α-cristobalite SiO2(101) slab bearing 4.9 single silanols (≡Si-OH) per square nanometer of surface, band of the antisymmetric Mo-Cl stretch of Cl bonded to Mo (the lower in wavenumber of 2 such; one mode per cell) at the reacting site before the step O-MoCl4* + AlEt3 → O-MoEtCl3* + AlEt2Cl (earlier: MoCl5 binds at O-H and loses Cl as HCl), supercell cross-section 1.6 nm² / r2SCAN+rVV10 / mean internuclear distance r of the bonds taking part in the stretch 2.293 angstrom / axial component of the bond's Cartesian interatomic force constant 11.0 eV/Å²
interstitial H near the interfaces of Hf0.5Zr0.5O2 on an interfacial SiO2 layer on Si(001), 0.7 Å into amorphous SiO2 from interface 2 = first SiO2/Hf0.5Zr0.5O2 boundary, +1 state bonded to 1 O, -1 state bonded to 1 Hf / HISS (remark: one site in one model; one charge is only metastable; the H stays a proton, with its electrons on the stack's own atoms; the same calculation in HSE06 missed its lab check) / ε(+1/0) − E_VBM, Si 2.82 eV
CoSi2 (No. 225), V_Co–B complex / r2SCAN+rVV10 on rescaled r2SCAN geometries (remark: not checked against measurements; the lowest interstitial has a host atom off its site, which may take a high barrier to reach; in the undisturbed crystal it would dissolve less, bind to vacancies much more strongly and perhaps move faster) / base-10 logarithm of the number of vacancies per host atom needed to bind half of the boron atoms at 100 °C -19.0 / base-10 logarithm of the number of vacancies per host atom needed to bind half of the boron atoms at 400 °C -10.3 / base-10 logarithm of the number of vacancies per host atom needed to bind half of the boron atoms at 800 °C -6.3
amorphous ternary oxide containing gallium and zinc in a mole ratio of 1 to 2, Zn atom (bonded to 4 O; 3.84 Å from the defect) at interstitial H (charge -1; as a hydroxyl; nearest metals Zn at 2.2 Å, Zn at 2.4 Å, Zn at 2.5 Å, Zn at 2.6 Å and Zn at 2.7 Å) / DFT (r2SCAN) (remark: not checked against measurements; a learned potential made the glass; metals trap two of the electrons, and in HSE06 such forms are almost never as stable as charge +1; includes a lasting rearrangement of the glass; without the cell's charged background, about 0.2 eV higher per unit of positive charge; with the core hole its sign may differ) / ΔE_B(Zn 1s, initial state) with respect to the pristine-film Zn average -0.33 eV / initial-state contribution to the Zn 1s binding energy shift, referenced to the same atom with no defect present -0.42 eV
wurtzite AlN (No. 186), Hf(Al)–H(i), charge 0, Cs symmetry, local vibrational mode: the 2nd highest of 3 / DFT (r2SCAN) / harmonic vibrational frequency 1483 cm-1 / harmonic vibrational frequency of the deuterated defect (H → D) 1073 cm-1
4H-SiC (P63mc), O on C's site next to Si on C's site, in its lowest form at each charge / DFT (r2SCAN) (remark: not checked against measurements) / minimum eigenvalue of the elastic dipole tensor P(q = +2), electron chemical potential at the VBM (positive for a defect that expands the host) 11.5 eV / intermediate principal value of the elastic dipole tensor (positive = expansive) for charge state +2, Fermi level at the VBM 23.0 eV / maximum eigenvalue of the elastic dipole tensor P_ij for q = +2 and E_F = E_VBM (positive = expansive) 31.2 eV
diffusion of the O vacancy along the (01-12) twin boundary in corundum Al2O3, defect charge state 0 / hybrid DFT (HSE06) (remark: the same calculation in r2SCAN missed its lab check; not relaxed in its magnetic state) / activation energy for migration along [01-1-1] 3.54 eV / lowest-direction migration energy relative to bulk -1.22 eV / migration barrier in the easiest direction minus the bulk's, plus the segregation energy -1.35 eV
amorphous In-Ga-Zn oxide (In:Ga:Zn = 2:1:1), In atom (bonded to 6 O; 3.12 Å from the defect) at interstitial H (charge +1; as a hydroxyl; nearest metals In at 2.5 Å, In at 2.5 Å, Ga at 2.5 Å, Ga at 2.5 Å and In at 2.9 Å) / DFT (r2SCAN) (remark: such values missed their lab check, which had only other elements; a learned potential made the glass) / ¹¹⁵In quadrupole coupling C_Q (eQV_zz/h) -181 MHz / electric field gradient asymmetry parameter 0.59
Ge(100)-p(2×2) (clean, buckled dimers), O atom (bonded to C; O-C 1.14 Å; one of 5 alike) of intact adsorbed dicobalt hexacarbonyl tert-butylacetylene, adsorbed at an areal density of 0.78/nm² / r2SCAN+rVV10 (remark: partly dissociated, with a bond stretched by over 18%) / height above the topmost non-hydrogen atom of the adsorbate-free surface 4.6 angstrom
m-ZrO2, Cl(O)–Ge(Zr), lowest-energy configuration for each charge state / DD-r2SCAN (remark: not checked against measurements) / defect relaxation volume in charge state +1 at E_F = E_VBM 6.6 Å3 / V_rel (q = +1, E_F = CBM) 6.9 Å3 / ∂E^f/∂ε_biax, (001) plane, tensile ε > 0, q = +1, E_F = VBM 58 meV/% / dE_f/dε (uniaxial stress ∥ [100], tensile ε > 0, q = +1, E_F = E_VBM) 8 meV/%
a single Mo adatom at an A step (with a square microfacet) of Zr(0001) / DFT-PBEsol (remark: the same calculation in r2SCAN+rVV10 missed its lab check on metal adatoms) / atomic adsorption energy at the ascending step edge, relative to the free atom (negative if bound) -6.419 eV
reaction MoHCp(CO)3* → MoCp(CO)3* + H* on Mo(110) precovered with 9.1 NH per nm², cell cross-section 1.75 nm^2 / rev-vdW-DF2 (remark: this method missed its lab check on clean surfaces' barriers; the layer has a lower arrangement that the search missed; no saddle was found on the path) / E_max(proposed path) − E(gas-phase reactant) -4.01 eV / E_max(covered) − E_max(clean) along the proposed path, each referenced to the gas 1.46 eV